First-principles data

wurtzite GaN in P63mc, Cd on Ga's site next to a vacancy of N, net spin 0 μB at charge +2 and 1 μB at charge +1 / r2SCAN (remark: one charge is never the lowest (negative U); such barriers missed their lab check, and real ones can be far lower) / classical electron capture barrier at charge +2 from the configuration coordinate diagram 0.59 eV / E<sub>b</sub> (Marcus), electron capture, q = +2 0.80 eV / E<sub>b</sub>,p (classical, CC diagram, q = +1 before capture) 0.16 eV / ΔE<sub>b</sub> for h⁺ capture (Marcus), initial charge state +1 0.16 eV
4H-SiC in P63mc, Mg on Si's site, on the quasi-cubic site of Si, net spin 1 μB at charge -1 and 0 μB at charge -2 / DD-r2SCAN (remark: from an extrapolated curve; such barriers missed their lab check, and real ones can be far lower) / E<sub>b</sub>,p (classical, CC diagram, q = -2 before capture) 0.88 eV
diamond cubic Si, substitutional Co, net spin 2 μB at charge -1 and 3 μB at charge -2 / HSE06 (remark: from an extrapolated curve; such barriers missed their lab check, and real ones can be far lower) / E<sub>b</sub>,p (classical, CC diagram, q = -2 before capture) 1.44 eV
monoclinic HfO<sub>2</sub>, Mg incorporated on the Hf sublattice, net spin 1 μB at charge -1 and 0 μB at charge -2 / DD-r2SCAN (remark: one charge is never the lowest (negative U); the host also self-traps holes; from an extrapolated curve; such barriers missed their lab check, and real ones can be far lower) / E<sub>b</sub>,p (classical, CC diagram, q = -2 before capture) 0.01 eV / ΔE<sub>b</sub> for h⁺ capture (Marcus), initial charge state -2 0.00 eV
α-quartz SiO<sub>2</sub> in P3<sub>2</sub>21, H–Mg defect pair (H<sub>i</sub>–Mg<sub>Si</sub>), net spin 1 μB at charge -2 and 0 μB at charge -3 / HSE06 (remark: one charge is never the lowest (negative U); the pair isn't bound at some charges; an unsure charge correction; one vibration describes it poorly; such barriers missed their lab check, and real ones can be far lower) / classical electron capture barrier at charge -2 from the configuration coordinate diagram 0.85 eV / E<sub>b</sub> (Marcus), electron capture, q = -2 0.16 eV / ΔE<sub>b</sub> for h⁺ capture (Marcus), initial charge state -3 0.79 eV
β-Si<sub>3</sub>N<sub>4</sub> in P6<sub>3</sub>/m, vacancy–Mg defect pair (V<sub>N</sub>–Mg<sub>Si</sub>), on the N site with 3 Si neighbours at a mean 1.73 Å, net spin 1 μB at charge 0 and 0 μB at charge -1 / HSE06 (remark: one charge is never the lowest (negative U); the carrier changes its orbital on the way; such barriers missed their lab check, and real ones can be far lower) / classical electron capture barrier at charge 0 from the configuration coordinate diagram 1.85 eV
zinc-blende SiGe, Si vacancy, an ordered alloy, net spin 2 μB at charge -2 and 1 μB at charge -3 / DD-r2SCAN (remark: the spin is unsure; such barriers missed their lab check, and real ones can be far lower) / classical electron capture barrier at charge -2 from the configuration coordinate diagram 0.02 eV / E<sub>b</sub> (Marcus), electron capture, q = -2 0.02 eV / ΔE<sub>b</sub> for h⁺ capture (Marcus), initial charge state -3 1.76 eV